Calculated properties

Hf5NbRu4 [P4/mmm, #123] was studied in r2SCAN, where its reflectance at a wavelength of 450 nm equals 47 %, its reflectance at a wavelength of 550 nm equals 52 %, its reflectance at a wavelength of 633 nm equals 56 % and its reflectance at a wavelength of 650 nm equals 56 %.
Within r2SCAN, Ti4WGa3 [I4/mmm, #139] is found to have a reflectance at a wavelength of 450 nm of 54 %, a reflectance at a wavelength of 550 nm of 53 %, a reflectance at a wavelength of 633 nm of 56 % and a reflectance at a wavelength of 650 nm of 56 %.
Within r2SCAN, Mn3Rh [Immm, #71] is found to have a reflectance at a wavelength of 450 nm of 53 %, a reflectance at a wavelength of 550 nm of 58 %, a reflectance at a wavelength of 633 nm of 58 % and a reflectance at a wavelength of 650 nm of 58 %.
Within r2SCAN, CaY3Zn4 [P4/mmm] is found to have a reflectance at a wavelength of 450 nm of 50 %, a reflectance at a wavelength of 550 nm of 49 %, a reflectance at a wavelength of 633 nm of 49 % and a reflectance at a wavelength of 650 nm of 49 %.